DFT results

In the lab, unstrained Ga2O3 (β, C2/m) shows an electron mass of 0.28 m_e.
Task: estimate the r2SCAN meta-GGA result for Ga2O3 (Pna21) (on the lattice of Al2O3).
Answer: conduction-band effective mass 0.31 m_0

Task: estimate the GLLB-SC result for KScHf2O6 (Amm2) (at 5 GPa).
Answer: conduction-band effective mass 2.26 m_0

Task: estimate the r2SCAN+rVV10 result for ordered AlSe0.75S0.25 (Cm) (on the lattice of Ga4Se3S) (remark: doubtful).
Answer: conduction-band effective mass 0.43 m_0

Task: estimate the DFT (PBE) result for a 2D form of Bi2STe2.
Answer: conduction-band effective mass 0.12 m_0

Q: What does DFT (PBEsol) give for ordered Ge0.4375Si0.5625 (Pm) (-1.2% biaxial strain in the (010) plane) (remark: doubtful: the gap is so narrow that the bands may be inverted)?
A: The conduction-band effective mass is 0.25 m_0.

Task: estimate the DFT (PBE) result for 2H-CuGaO2 (P63/mmc) (+1.5% biaxial strain in the (0001) plane).
Answer: conduction-band effective mass 0.45 m_0

Q: What does DFT (PBEsol) give for ordered Hf0.25Zr0.25Ti0.5O2 (Imm2) (-0.8% biaxial strain in the (001) plane)?
A: The conduction-band effective mass is 1.17 m_0.

Task: estimate the revPBE result for pyrochlore Ca2Ta2O7.
Answer: conduction-band effective mass 0.71 m_0